First-principles data

tetragonal Ba5 Ge4 Li10 O20 Si1 (space group I-4)
functional: DFT-r2SCAN
shear modulus: 35 GPa
Young's modulus: 91 GPa

trigonal Fe1 K1 Mo2 O8 (space group P-3m1)
functional: r2SCAN+U
shear modulus: 24 GPa
Young's modulus: 60 GPa

triclinic Ag1 O6 V2 (space group P-1)
functional: r2SCAN+U+rVV10
shear modulus: 15 GPa
Young's modulus: 40 GPa

trigonal Ag9 F2 Pt6 (space group P-31m)
functional: DFT-r2SCAN
shear modulus: 37 GPa
Young's modulus: 103 GPa

orthorhombic Rh4 Si4 Zr3 (space group Immm)
functional: DFT-r2SCAN
shear modulus: 96 GPa
Young's modulus: 248 GPa

monoclinic Ni1 Rh1 Sn1 Te1 (space group P2_1/m)
functional: DFT-r2SCAN
shear modulus: 50 GPa
Young's modulus: 133 GPa

KNaMgSnSe4 (space group I-4)
functional: r2SCAN+rVV10
shear modulus: 10 GPa
Young's modulus: 26 GPa

cubic Al12 Cd4 Mg13 (space group I-43m)
functional: DFT-PBEsol
shear modulus: 25 GPa
Young's modulus: 65 GPa